Task: estimate the B3LYP-D4/C-PCM result for the second intermediate in the aqueous cleavage of the Sc-O bond of Sc(OH)2(H2O)-OSi(OH)3 (a cluster model of a silicate of Sc) by HF with H3O⁺ (3 further explicit waters, etchant at 1 mol/L, its parts already together, a path on which the metal first binds the new group; at this point: with the bond whole and a new group other than water on the metal).
Answer: r(Sc–O_leaving) 2.290 Å, d(Sc–F) of the new bond 1.912 Å and angle between the newly formed bond and the leaving-group bond 173 °

Task: estimate the ωB97X-D3(BJ) result for the reactant complex of the gas-phase protolysis Sc(acac)3 + HCl → Sc(acac)2Cl + Hacac (singlet; Hacac: acetylacetone (enol), acac: acetylacetonate).
Answer: Sc–O distance (bond broken in the reaction) 2.09 Å, Sc-O Mayer bond order (bond broken by the reaction) 0.80, H–Cl distance (bond broken in the reaction) 1.31 Å, H-Cl Mayer bond order (bond broken by the reaction) 0.90, separation of the scandium and chlorine atoms between which the reaction forms a bond 4.38 Å and Mayer bond order for the scandium–chlorine bond established in the course of the reaction 0.03

Q: What does B3LYP-D4/C-PCM give for the third transition state for cleavage of the Sc–O bond in the Sc2O3 cluster model ScCl2(H2O)-OSc(OH)2(H2O) by HF2⁻ in aqueous solution (3 further explicit waters, etchant at 1 mol/L, a path on which the metal first binds the new group; at this point: 2 H transfers)?
A: The r(Sc–O_leaving) is 2.259 Å and the modulus of the imaginary frequency ω_i is 900 cm^-1.

Q: What does B3LYP-D4/C-PCM give for the third saddle point in the aqueous-phase reaction of F⁻ with the Sc-O bond of ScF2(H2O)-OSc(OH)2(H2O) (Sc2O3 cluster model) (3 further explicit waters, etchant at 1 mol/L, a path on which the metal first binds the new group; at this point: Sc-O breaks)?
A: The r(Sc–O_leaving) is 2.850 Å and the modulus of the imaginary frequency ω_i is 70 cm^-1.